formula & space group & method & remark & formation energy [eV/atom] \\
\hline
Al5PSb4 & R3m, No. 160 & r²SCAN+D4+SOC & doubtful: it includes the strain energy of another functional's geometry & -0.28 \\